First-principles data

crystal & symmetry & theory & result \\
\hline
GdUTe4 & Imm2 & r²SCAN & B0 47 GPa \\
monoclinic Ho2Mo2C3(001) slab & C2/m & r²SCAN & work function 4.25 eV \\